DFT results

Task: estimate the GGA-PBE result for Al4MgO8Zn (F-43m) (remark: doubtful: it includes the strain energy of another functional's geometry).
Answer: energy of mixing ΔE_mix (reference states: MgAl2O4 and ZnAl2O4, both in space group Fd-3m) -1.662 meV per atom